DFT results

* Sn5Ge3Te4 [Cm]: MACE-MPA-0 (machine-learned potential) (remark: doubtful: it includes the strain energy of another functional's geometry) energy relative to the composition-weighted average of Sn2Te and Ge2Te in their Cmcm forms 43.16 meV/atom